Computed values

Compound  System  Theory  Remark  Maximum O-Hf-P angle [degrees]
gaseous Hf(OMe)4(PH3)⁻  doublet, anion of: tetramethoxo(phosphine)hafnium  ωB97X-D3(BJ)  the ion is at best metastable  139